First-principles data

At the PBEsol with Hubbard-I f levels level, YbPO4 (I41/a) shows a calculated electronic gap Eg in the Hubbard-I treatment, where it is closed or a 4f state defines it of 3.7 eV.

According to PBEsol with Hubbard-I f levels, NdMg₂Pt₃In₃ (Amm2) has a calculated electronic gap Eg in the Hubbard-I treatment, where it is closed or a 4f state defines it of 0.0 eV.

At the PBEsol with Hubbard-I f levels level, SmZn2Ge2 (I4/mmm) shows a calculated electronic gap Eg in the Hubbard-I treatment, where it is closed or a 4f state defines it of 0.0 eV.

According to PBEsol with Hubbard-I f levels, RbEuAs₂O₇ (R3) has a calculated electronic gap Eg in the Hubbard-I treatment, where it is closed or a 4f state defines it of 3.6 eV.

At the PBEsol with Hubbard-I f levels level, YbGa₂ (P6₃/mmc) shows a calculated electronic gap Eg in the Hubbard-I treatment, where it is closed or a 4f state defines it of 0.0 eV.

At the PBEsol with Hubbard-I f levels level, SmTlPb₂ (I4/mmm) shows a calculated electronic gap Eg in the Hubbard-I treatment, where it is closed or a 4f state defines it of 0.0 eV.

According to PBEsol with Hubbard-I f levels, Sm₂MgCu₂ (P4/mbm) has a calculated electronic gap Eg in the Hubbard-I treatment, where it is closed or a 4f state defines it of 0.0 eV.

At the PBEsol with Hubbard-I f levels level, EuBiO₄ (Fddd) shows a calculated electronic gap Eg in the Hubbard-I treatment, where it is closed or a 4f state defines it of 0.0 eV.

According to PBEsol with Hubbard-I f levels, Eu2BrClF2 (P4mm) has a calculated electronic gap Eg in the Hubbard-I treatment, where it is closed or a 4f state defines it of 3.4 eV.

According to PBEsol with Hubbard-I f levels, YbHf₂Ta₃Ge₃ (I4/mmm) has a calculated electronic gap Eg in the Hubbard-I treatment, where it is closed or a 4f state defines it of 0.0 eV.

According to PBEsol with Hubbard-I f levels, EuSeO3 (P-1) has a calculated electronic gap Eg in the Hubbard-I treatment, where it is closed or a 4f state defines it of 2.5 eV.